DFT results

At the RPBE ΔSCF on r2SCAN+rVV10 geometries level, a surface Ru atom (bonded to 9 Ru, and to O of the adsorbate; level with the adsorbate-free surface's top heavy atom) beside intact adsorbed H2O on bare Ru(0001) (coverage 0.99 per nm²) shows a Ru 3d5/2 core-level binding energy relative to EF (calibrated against one experimental peak) of 279.82 eV and a binding energy offset of the ruthenium 3d5/2 photoemission peak from the substrate's own peak of -0.18 eV.